Computed values

* MgC6 (P6/mmm): optB88-vdW (remark: doubtful: it includes the strain energy of another functional's geometry) formation energy 0.2 eV/atom
* rhombohedral Ag2Ge2O3 (#166): PBEsol lattice constant a 5.587 Å, lattice constant c 11.03 Å, density 6.832 g/cm³, mean distance to the nearest neighbour 2.084 Å, shortest distance from Ag to its first shell of neighbours 2.446 Å, longest distance from Ag to its first shell of neighbours 2.794 Å
* monoclinic CoPt2NiSi4 (#6), +4.5% biaxial strain in the (001) plane: LDA density of states within about 0.2 eV of the Fermi level 0.338 states/eV per atom
* rhombohedral ordered Ga0.8In0.2N (#166), -0.5% biaxial strain in the (0001) plane: PBEsol (remark: doubtful: the k-points may have missed a band edge, or a crossing of bands) hole mass (harmonic mean over directions) 0.646 m_e
* hexagonal diamond Si (#194), +1.6% uniaxial strain along [0001]: r2SCAN mean transverse strain -0.211 %
* MgZnSn2O6 (R3), +1.5% biaxial strain in the (0001) plane, other dimensions held: PBEsol mean distance to the nearest neighbour 2.055 Å, shortest distance from Sn to its first shell of neighbours 2.049 Å, longest distance from Sn to its first shell of neighbours 2.159 Å
* ilmenite-type NaNbO3 (#148): r2SCAN bulk modulus 87 GPa [expt.: NaNbO3 (Pbcm): bulk modulus 157.5 GPa (298 K)]
* hexagonal SrSi2 (#191): PBEsol bulk modulus 57 GPa [expt.: SrSi2 (SrSi2 type, P4332): bulk modulus 50.3 GPa]
* PtS (P42/mmc), +2% biaxial strain in the (001) plane: PBEsol energy relative to the unstrained cell 7.051 meV/atom, mean in-plane stress, positive in tension 3.126 GPa
* simple cubic Bi (#221): r2SCAN bulk modulus 51 GPa [expt.: Bi (R-3m): bulk modulus 31.5 GPa (298 K, isothermal)]
* tetragonal SrLaGaO4 (#107), +1.5% biaxial strain in the (110) plane, other dimensions held: PBE+D3 computed band gap 3.4 eV
* CaI2, ultrathin sheet: PW91 mean in-plane Young's modulus of the sheet 17.06 N/m